{"formula": "Al3Sc(111) on TaN-ended Ta2N(10−11) (ε-Fe2N structure)", "xc": "r2SCAN+rVV10", "remark": "this method failed its lab check", "work of interfacial separation per unit area [J m-2]": 2.51, "adhesion work (no more than twice the surface energy of the metal) [J m-2]": 2.51, "θc [degrees]": 48}
{"formula": "tetragonal Ba₃In₂O₆(001)/cubic MgSe(100) stack", "xc": "r2SCAN+rVV10", "interface separation energy [J m-2]": 0.87, "shortest interatomic distance across the interface [Å]": 1.95, "potential step due to the interface dipole [eV]": -2.12}
{"formula": "Au(111) contact to 1L SnSe₂", "xc": "r2SCAN+rVV10 with HSE06 band edges", "remark": "this method failed a lab check: a barrier's change between two contacts, against spectra", "Schottky barrier to the conduction band [eV]": 0.036, "Schottky barrier to the valence band [eV]": 1.399}
{"formula": "Pt(001)/HfO₂(100) (polar orthorhombic hafnia structure)", "xc": "r2SCAN+rVV10 with HSE06 band edges", "Schottky barrier to the conduction band [eV]": 2.72, "experimental value": "Pt on HfO2: Schottky barrier for electrons = 3.3 eV (film, from band gap minus valence band offset, XPS)"}
{"formula": "bcc Mo(100)/tetragonal AgLaOS(001) stack", "xc": "r2SCAN+rVV10", "remark": "this method failed a lab check: work of separation", "interface separation energy [J m-2]": 2.86}
{"formula": "Mo(110)/Si-terminated W₅Si₃(110) (W5Si3 type)", "xc": "r2SCAN+rVV10", "interfacial distance [Å]": 1.82}
{"formula": "Sb-doped Au at 600 K", "xc": "r2SCAN", "ΔG_seg at grain boundaries [eV]": -0.408, "GB segregation energy at the energetically preferred site [eV]": -0.535, "solute relaxation volume [Å^3]": 7.195}
{"formula": "largely disordered BaZr electrode on a-ZrO₂, with 7 interfacial O atoms per nm²", "xc": "r2SCAN", "remark": "a learned potential made the glass", "work function of the metal surface exposed by separating the interface [eV]": 2.678}
{"formula": "B substituting for Al or Ga at the Al₀.₂₅Ga₀.₇₅N/GaN(0001) interface", "case": "sheet concentration of 2.85×10¹⁴ atoms/cm²", "xc": "r2SCAN", "site energy when replacing gallium in the interior of GaN, with the main interface site taken as zero [eV]": 0.07, "energy to move the impurity from the main interface site to the Ga site in the fifth GaN atomic layer [eV]": 0.07, "solute energy measured from the principal interface site (substitutional for Ga, third GaN atomic plane) [eV]": 0.06, "ΔE vs. main interface site (Ga site, GaN atomic layer 1) [eV]": 0.01, "energy at the Al site in the second atomic layer of Al₀.₂₅Ga₀.₇₅N relative to the main interface site [eV]": 0.00, "site energy when replacing aluminum in the interior of Al₀.₂₅Ga₀.₇₅N, with the main interface site taken as zero [eV]": -0.05}
{"formula": "InAs", "sg": "F-43m", "xc": "dielectric-dependent hybrid r2SCAN", "calculated energy gap including spin-orbit interaction [eV]": 0.31, "experimental value": "band gap = 0.36 eV (sphalerite, at Γ)"}
{"formula": "tetragonal MoO₂(100)/TiSi2-type RuAl₂(101) stack", "xc": "r2SCAN+rVV10", "shortest interatomic distance across the interface [Å]": 1.82, "potential step due to the interface dipole [eV]": 1.64}
{"formula": "a-HfO₂/4H-SiC(0001) interface", "xc": "r2SCAN with dielectric-dependent hybrid r2SCAN band edges", "remark": "a learned potential made the glass; this method failed its lab check", "valence-band edge of 4H-SiC above that of HfO₂ [eV]": 2.28, "CBM of HfO₂ above the VBM of 4H-SiC [eV]": 4.01, "experimental value": "the interface of SiC with HfO2 (amorphous): valence band offset = 1.74 eV (in size, film, approximate)"}
{"formula": "Fd-3m YRh2(100) on Pnma CaSnO3(100)", "xc": "r2SCAN+rVV10", "remark": "this method failed a lab check: work of separation", "interface separation energy [J m-2]": 2.82}
{"formula": "F-43m YNiBi(110) on F-43m LiZnP(110)", "xc": "r2SCAN+rVV10", "interface separation energy [J m-2]": 1.09, "shortest interatomic distance across the interface [Å]": 2.30, "potential step due to the interface dipole [eV]": 0.06}
{"formula": "cubic GaN(110)/monoclinic As₂Se₃(010) stack", "xc": "r2SCAN+rVV10", "interface separation energy [J m-2]": 0.76, "shortest interatomic distance across the interface [Å]": 1.96, "potential step due to the interface dipole [eV]": -0.32}
{"formula": "Si₁₋ₓGeₓ (x = 0.21875)/Si₁₋ₓGeₓ (x = 0.0625) heterojunction, (001) orientation, at the in-plane lattice constant of Si", "xc": "HSE06 + SOC", "conduction-band edge of Si₀.₉₃₇₅Ge₀.₀₆₂₅ above that of Si₀.₇₈₁₂₅Ge₀.₂₁₈₇₅ [eV]": -0.048, "valence-band edge of Si₀.₇₈₁₂₅Ge₀.₂₁₈₇₅ above that of Si₀.₉₃₇₅Ge₀.₀₆₂₅ [eV]": 0.165, "calculated band gap Eg of Si₀.₇₈₁₂₅Ge₀.₂₁₈₇₅ [eV]": 0.956, "calculated band gap Eg of Si₀.₉₃₇₅Ge₀.₀₆₂₅ [eV]": 1.073}